r2SCAN+rVV10 run on Bi1 Te1 Zr3 [P21/m] finished: plasma frequency ωp = 2.54 eV, r.m.s. Fermi speed = 3.23 ×10⁵ m/s, interconnect figure of merit ρλ = 26.4 ×10⁻¹⁶ Ω m², ħω_p,min = 2.37 eV, Drude plasma energy (maximum over directions) = 2.84 eV, best-axis ρλ = 22.4 ×10⁻¹⁶ Ω m²
r²SCAN run on Al2 C1 N1 O1 Sc1 [R-3m] finished: electron effective mass in the ab plane = 1.3 m₀, conduction-band effective mass along c = 3.8 m₀
r2SCAN+rVV10 run on Ca1 Hf1 Sb2 [R-3m] finished: average imaginary part of the interband relative permittivity (800–2500 nm) = 14
r2SCAN+rVV10 run on Cl2 Hg1 I1 K1 [P21/m] finished: absolute value of the nuclear quadrupole coupling constant of iodine = 1155 MHz, highest I NQR frequency = 347 MHz
r²SCAN run on RbMgScO3 [Cmcm] finished: m*h,∥c = 1.2 m₀, hole eff. mass (a direction) = 2.2 m₀, hole effective mass along b = 2.4 m₀
r²SCAN run on Y2Pt3InSi4 [P-4m2] finished: principal EFG component Vzz at the Y site = 4.33 ×10²¹ V/m², Y quadrupolar asymmetry parameter ηQ = 0.14, principal EFG component Vzz at the In site = -8.44 ×10²¹ V/m², In quadrupolar asymmetry parameter ηQ = 0.00, absolute value of the nuclear quadrupole coupling constant of indium = 158 MHz, highest In NQR frequency = 26.3 MHz
r²SCAN run on Ag1 Al3 Zr2 [R-3m] finished: formation energy = -0.50 eV/atom
r²SCAN run on As2 Cu4 K1 [R-3m] finished: CIELAB lightness L* = 69, a* = -4, b* = -5, CIELAB chroma C* = 6
r2SCAN+rVV10 run on C23H38N2O [C2] finished: principal EFG component Vzz at the O site = -12.2 ×10²¹ V/m², O quadrupolar asymmetry parameter ηQ = 0.70, absolute value of the nuclear quadrupole coupling constant of oxygen = 7.55 MHz, highest O NQR frequency = 2.10 MHz, principal EFG component Vzz at the N site = -10.4 ×10²¹ V/m², N quadrupolar asymmetry parameter ηQ = 0.05
r²SCAN run on Ag2 Ga2 Sn1 [C2/m] finished: reflectivity at 450 nm = 74 %, reflectivity at 550 nm = 74 %, reflectivity at 633 nm = 73 %, reflectivity at 650 nm = 73 %
r²SCAN run on Rb2SrTa2O7 [I4/mmm] finished: shear modulus G = 53.6 GPa, modulus of elasticity in tension = 136 GPa, lateral contraction ratio ν = 0.27, mass density = 6.74 g/cm3, B = 87.0 GPa, universal anisotropy = 2.7
r2SCAN+rVV10 run on C13H14ClNO2S2 [P21] finished: electron effective mass along b = 6.0 m₀, electron effective mass at 5° from the c axis = 14 m₀, electron eff. mass (5° off the (100) normal) = 39 m₀